Computed values

At the r2SCAN level, the magnesium tungsten oxide MgWO₄ in Pbcn shows a Mg-projected mean phonon frequency of 297 cm⁻¹, a W-projected mean phonon frequency of 201 cm⁻¹ and an O-projected mean phonon frequency of 482 cm⁻¹.

According to r2SCAN, the Co-Mn-Al compound Co₂MnAl in Fm3̄m has a Co-projected mean phonon frequency of 222 cm⁻¹, a Mn-projected mean phonon frequency of 246 cm⁻¹ and an Al-projected mean phonon frequency of 327 cm⁻¹.

At the r2SCAN level, CoCr₂SeS₃ in Imm2 shows a Co-projected mean phonon frequency of 183 cm⁻¹, a Cr-projected mean phonon frequency of 232 cm⁻¹, a Se-projected mean phonon frequency of 172 cm⁻¹ and a S-projected mean phonon frequency of 271 cm⁻¹.

At the r2SCAN level, Y6UO12 in R-3 shows an Y-projected mean phonon frequency of 191 cm⁻¹, a U-projected mean phonon frequency of 172 cm⁻¹ and an O-projected mean phonon frequency of 399 cm⁻¹.